compound  symmetry  case  functional  remark  result  experiment
Ti3CN2  P-3m1, #164  -  DFT (LDA)  -  DOS near EF (about ±0.4 eV) 0.344 states/eV per atom  -
CdBe2N2  P-3m1, #164  -  DFT (PBEsol)  -  hole conductivity effective mass (directional harmonic mean) 0.644 m_0; isotropic shear modulus μ (Hill approximation) 74.01 GPa; aggregate Young's modulus Y (VRH) 196.1 GPa; second-order elastic constant C11 340.6 GPa; second-order elastic constant C12 94.57 GPa  -
ZB GaAs  -  -4.5% strain along the [111] axis, no transverse cell relaxation  HSE06@PBE  -  theoretical energy gap 0.87 eV  unstrained GaAs (F-43m): band gap = 1.43 eV (bulk)
ordered Ge0.75Si0.25  C2/m, #12  (001) plane strained biaxially by -1%  DFT (PBEsol)  -  strain energy Es 2.145 meV atom⁻¹; mean in-plane stress (negative in compression) -1.575 GPa  -
HgFeV3O10  C2/m, #12  -  PBE+U  -  unit cell dimension a 23.07 Å; lattice parameter b 3.729 Å; cell parameter along the c axis 9.825 Å; lattice parameter β (conventional cell) 93.70 deg  -
ordered Zn0.25Cd0.75Te  P-43m, #215  uniaxial [110] strain of -1.2%  DFT (LDA)  without LO-TO splitting  maximum zone-center phonon frequency (no LO-TO splitting) 176 cm⁻¹  -
ordered Cd0.5Zn0.5O  P3m1, #156  -  DFT (LDA)  doubtful: it includes the strain energy of another functional's geometry  formation enthalpy -1.45 eV per atom  -
4H-SnS2  -  -  DFT (LDA)  -  formation enthalpy -0.50 eV per atom  SnS2 (P-3m1): formation enthalpy = -167 kJ/mol (298 K)